DFT results

1. Si₄Ge₃C (P4̄3m): PBE (remark: doubtful: it includes the strain energy of another functional's geometry) formation energy referenced to the F4̄3m phases of SiGe and SiC 268.9 meV per atom
2. Si₂GeC (P4̄m2): MS2 (remark: doubtful: the cell and its end members may not have kept one structure) formation energy referenced to the F4̄3m phases of SiGe and SiC 450.7 meV per atom
3. Si₄GeC₃ (P4̄3m): WC (remark: doubtful: it includes the strain energy of another functional's geometry) formation energy referenced to the F4̄3m phases of SiGe and SiC 393.1 meV per atom